DFT results

CuKMgTe₂ (P2/c) was studied in r2SCAN meta-GGA, where its theoretical smallest valence-to-conduction band gap at the same k-point equals 2.215 eV. Within DFT-LDA, IrNiSr (Imma) (+1.6% [100] uniaxial strain) is found to have a DOS within ~0.2 eV of EF of 0.785 states/eV per atom. Within r2SCAN meta-GGA, Cs₂HgSe₂ (C2/m) (remark: doubtful) is found to have a directionally averaged hole effective mass (harmonic mean) of 0.919 m_0. rock-salt yttrium antimonide was studied in DFT (PBEsol), where its DOS within ~0.2 eV of EF equals 0.148 states/eV per atom. cotunnite hafnium oxide (biaxial ε∥ = -3%, (001) plane) was studied in r2SCAN meta-GGA, where its longest Hf–neighbour distance in the first coordination sphere equals 2.499 Å and its lattice strain Δd/d0 of the (001) planes equals 2.522 %. Within HSE06 hybrid DFT, CsSnBr3 (P4/mbm) (-1.5% biaxial strain in the (001) plane) is found to have an average volume per atom of 38.9 Å^3/atom. Within r2SCAN meta-GGA, N₂O₃Sc₆ (C2/m) is found to have a ΔHf of -2.60 eV/atom. Within r2SCAN meta-GGA, AgAuTi₂ (Pmma) is found to have a ΔHf of -0.28 eV/atom. Within WC, BiO₂Y₂ (I4/mmm) is found to have an average volume per atom of 19.8 Å^3/atom. Within r2SCAN meta-GGA, FeRu3Al12 (Amm2) (-1.5% biaxial strain in the (001) plane) is found to have an average volume per atom of 16.4 Å^3/atom. Within LDA+SOC, AgCsNpS₃ (Cmcm) is found to have a net magnetic moment μ of 0.42 μ_B/atom. Within r2SCAN+D3(BJ), InSe₃ (Cmcm) is found to have a theoretical band gap Eg of 0.00 eV. Within rVV10, C4H20B4Cl2N2O6 (P-1) (at 3 GPa) (remark: doubtful) is found to have a directionally averaged hole effective mass (harmonic mean) of 5.244 m_0. F₂O₆Sb₂Zr (P3̄m1) was studied in DFT-LDA (remark: doubtful: it includes the strain energy of another functional's geometry), where its ΔHf equals -2.18 eV/atom. Within r2SCAN meta-GGA, Ga6N2P3As (P3m1) is found to have a DOS within ~0.4 eV of EF of 0.047 states/eV per atom, a Hill-averaged shear modulus GH of 56.07 GPa, a VRH Young's modulus of 141.6 GPa, an elastic stiffness coefficient c11 of 171.2 GPa, an elastic stiffness coefficient c12 of 67.04 GPa and an elastic stiffness coefficient c13 of 48.10 GPa. Within HSE06 hybrid DFT, AsBa₂Cu₂F₂Sb (P4mm) (biaxial ε∥ = -2.4%, (001) plane) is found to have a DOS within ~0.2 eV of EF of 0.244 states/eV per atom. Within evGW0@r2SCAN, Mo₃S₅Se (R3) is found to have a theoretical smallest valence-to-conduction band gap at the same k-point of 0.929 eV. Al₄GaInN₂P₄ (Cm) was studied in r2SCAN meta-GGA, where its average volume per atom equals 17.5 Å^3/atom. Within DFT (PBEsol), Br₆K₂Ta (Fm3̄m) is found to have a K0 of 15 GPa. Within r2SCAN meta-GGA, Ag₅Mg₄Sr (P4/mmm) is found to have an average volume per atom of 20.1 Å^3/atom. Within SCAN+rVV10, Bi₃O₉Ru₂Sc (C2/m) is found to have a net magnetic moment μ of 0.15 μ_B/atom. FeO₆Pb₂Ta (I4/m) was studied in DFT (PBEsol) (remark: not the ground state), where its net magnetic moment μ equals 0.50 μ_B/atom. Within MACE-MPA-0 (machine-learned potential), Nb₃O₈Sr₂ (C2/m) is found to have an average volume per atom of 14.7 Å^3/atom. lithium metasilicate (Cmc2₁) (+2.4% [010] uniaxial strain) was studied in DFT (PBEsol), where its longest O–neighbour distance in the first coordination sphere equals 1.695 Å and its mean lateral strain ε_lat equals -0.566 %.